{"compound": "antimony sulfoiodide", "space_group": "No. 11", "method": "r2SCAN+D4", "ΔHf [eV atom⁻¹]": -0.35, "experimental value": "SbSI (phase not stated): formation enthalpy = -25.4 kcal/mol (vapour pressure measurement)"}
{"compound": "Gd2OsO7 (gadolinium osmium oxide)", "space_group": "No. 9", "method": "r2SCAN", "ΔHf [eV atom⁻¹]": -2.32}